First-principles data

NbTiCAs [P3̄m1], N_C (next to 6 Nb), on 1 of 8 sublattice sites by HSE → substitutional energy -0.35 eV
TeS2 [C2] by r2SCAN+D3(BJ) → incompressibility 18 GPa
CaTiSb2 [R-3m] by r²SCAN → density of states within about 0.4 eV of the Fermi energy 0.411 states/eV per atom
ordered Cs₀.₅Rb₀.₅CdP [P3̄m1], (112̄0)-oriented surface, thickness t = 11.0 Å by r2SCAN+D4+SOC → E_surf 0.50 J/m2
ZrNbNO3 [P21], In substituting for Zr, 1 in 4 by PET-OMat-S (machine-learned potential) → substitutional energy 6.64 eV
CuFrAs [C2/m], (110)-oriented surface, thickness t = 11.9 Å by r²SCAN → electron affinity 3.71 eV
trizinc diantimonide [P1̄], (100)-oriented surface, thickness t = 4.2 Å by WC → ionisation energy 4.28 eV
lanthanum oxide [R3̄c], (0001)-oriented surface, thickness t = 7.7 Å by HSE → E_surf 0.99 J/m2